Simulation summary

Crystal; Symmetry; System; Theory; Valence band maximum below the vacuum level [eV]
ScAl₂F₉ (0001); P-3m1, no. 164; terminated by half a layer of F, with Al beneath, from the bulk band edges; r2SCAN meta-GGA; 11.7
lithium hexafluoroniobate (2-1-16); R-3, no. 148; terminated by half a layer of F, with F, 2 F, LiNb, half a layer of F and F beneath, from the bulk band edges; r2SCAN meta-GGA; 10.9
Sr₂MnSi₂O₇ (110); P-42₁m, no. 113; terminated by half a layer of Mn, with 2 O beneath, from the bulk band edges; r²SCAN+U; 4.7
Cu₄CdZnSn₂S₈ (102); P-42m, no. 111; S-terminated, with Cu₂ZnSnS₂ beneath, from the bulk band edges; r2SCAN meta-GGA; 5.5